Within LDA, the (10-10) surface of Ti in P6/mmm (5.1 Å film) is found to have a vacuum work function of 4.2 eV. In experiments on Ti (hcp, P63/mmc), the work function is 4.33 eV.